First-principles data

r2SCAN+rVV10 run on monoclinic AgBiO₂ (#11) finished: stiffness matrix element C11 = 97.4 GPa, stiffness matrix element C12 = 41.8 GPa, stiffness matrix element C13 = 29.2 GPa, stiffness matrix element C22 = 109 GPa, stiffness matrix element C23 = 38.9 GPa, stiffness matrix element C33 = 70.6 GPa
DFT (r2SCAN) run on hexagonal Ba₃CoN₃ (#176) finished: stiffness matrix element C11 = 49.0 GPa, stiffness matrix element C12 = 11.6 GPa, stiffness matrix element C13 = 35.6 GPa, stiffness matrix element C33 = 99.8 GPa, stiffness matrix element C44 = 20.2 GPa
r2SCAN+U run on monoclinic Na₄CrSbO₆ (#5) finished: stiffness matrix element C44 = 48.5 GPa, stiffness matrix element C55 = 51.8 GPa, stiffness matrix element C66 = 86.2 GPa, stiffness matrix element C15 = -1.8 GPa, stiffness matrix element C25 = 6.5 GPa, stiffness matrix element C35 = 2.7 GPa
DFT (r2SCAN) run on Ba2Sn6Bi (P-3m1) finished: stiffness matrix element C11 = 53.6 GPa, stiffness matrix element C12 = 40.9 GPa, stiffness matrix element C13 = 31.2 GPa, stiffness matrix element C33 = 63.9 GPa, stiffness matrix element C44 = 15.3 GPa, stiffness matrix element C14 = 1.8 GPa
DFT (r2SCAN) run on orthorhombic VIr₂Pd (#40) finished: stiffness matrix element C11 = 537 GPa, stiffness matrix element C12 = 187 GPa, stiffness matrix element C13 = 202 GPa, stiffness matrix element C22 = 515 GPa, stiffness matrix element C23 = 189 GPa, stiffness matrix element C33 = 479 GPa
DFT (r2SCAN) run on Ba2SiS8O28 (P21/c) finished: stiffness matrix element C11 = 29.6 GPa, stiffness matrix element C12 = 13.2 GPa, stiffness matrix element C13 = 12.3 GPa, stiffness matrix element C22 = 31.2 GPa, stiffness matrix element C23 = 12.7 GPa, stiffness matrix element C33 = 33.4 GPa
DFT (r2SCAN) run on monoclinic Ca₈Mg₂Pd (#12) finished: stiffness matrix element C46 = 3.2 GPa
r2SCAN+rVV10 run on triclinic C₂₄H₂₂N₄O₆ (#2) finished: stiffness matrix element C11 = 18.9 GPa, stiffness matrix element C12 = 11.0 GPa, stiffness matrix element C13 = 13.6 GPa, stiffness matrix element C22 = 29.0 GPa, stiffness matrix element C23 = 27.5 GPa, stiffness matrix element C33 = 36.5 GPa
DFT (r2SCAN) run on tetragonal Co₂AlSi (#123) finished: stiffness matrix element C11 = 347 GPa, stiffness matrix element C12 = 150 GPa, stiffness matrix element C13 = 155 GPa, stiffness matrix element C33 = 310 GPa, stiffness matrix element C44 = 147 GPa, stiffness matrix element C66 = 143 GPa
r2SCAN+rVV10 run on C11H8Cl2N2OZn (C2/c) finished: stiffness matrix element C46 = 0.5 GPa
DFT (r2SCAN) run on tetragonal MgRh₂Ga (#123) finished: stiffness matrix element C11 = 299 GPa, stiffness matrix element C12 = 102 GPa, stiffness matrix element C13 = 118 GPa, stiffness matrix element C33 = 283 GPa, stiffness matrix element C44 = 97.5 GPa, stiffness matrix element C66 = 82.8 GPa
DFT (r2SCAN) run on monoclinic ZnCrO₄ (#14) finished: stiffness matrix element C11 = 94.2 GPa, stiffness matrix element C12 = 43.1 GPa, stiffness matrix element C13 = 49.4 GPa, stiffness matrix element C22 = 107 GPa, stiffness matrix element C23 = 31.9 GPa, stiffness matrix element C33 = 72.5 GPa
DFT (r2SCAN) run on rhombohedral Ba₃Sr₂In₂ (#166) finished: stiffness matrix element C11 = 32.0 GPa, stiffness matrix element C12 = 16.9 GPa, stiffness matrix element C13 = 10.2 GPa, stiffness matrix element C33 = 32.4 GPa, stiffness matrix element C44 = 11.4 GPa, stiffness matrix element C14 = -0.2 GPa
DFT (r2SCAN) run on monoclinic Fe₂As₃S (#6) finished: stiffness matrix element C44 = 87.9 GPa, stiffness matrix element C55 = 143 GPa, stiffness matrix element C66 = 138 GPa, stiffness matrix element C15 = 6.0 GPa, stiffness matrix element C25 = 3.2 GPa, stiffness matrix element C35 = -4.6 GPa
r2SCAN+rVV10 run on monoclinic C₁₃H₁₈N₂O₄ (#9) finished: stiffness matrix element C44 = 3.0 GPa, stiffness matrix element C55 = 8.9 GPa, stiffness matrix element C66 = 4.5 GPa, stiffness matrix element C15 = 0.1 GPa, stiffness matrix element C25 = -1.0 GPa, stiffness matrix element C35 = -9.2 GPa
DFT (r2SCAN) run on monoclinic GdTa₃O₉ (#12) finished: stiffness matrix element C11 = 380 GPa, stiffness matrix element C12 = 52.5 GPa, stiffness matrix element C13 = 162 GPa, stiffness matrix element C22 = 427 GPa, stiffness matrix element C23 = 95.2 GPa, stiffness matrix element C33 = 366 GPa